CuAu-ordered AIS
functional: hybrid DFT (HSE06)
formation enthalpy: -0.6 eV/atom